Within vdW-DF-cx, Nb2Br5Cl3 [Cm] is found to have a formation energy from the elements of -1.56 eV/atom.
Within DFT-HSE06, the (11-20) surface of MgCdS2 [P3m1] (4.1 Å film) is found to have a computed direct band gap of 3.928 eV.